First-principles data

N incorporated in place of trivalent Si (bonded to three Si) near the interface of the Si2N2O/Si(001) stack, d_int = 1.0 Å (in Si, from interface #2) / HISS (remark: one site in one model; not checked against measurements) / passivation reaction energy (negative if exothermic) exchanging atoms with N2 molecules and Si (Fermi level at mid-gap of Si): 0.42 eV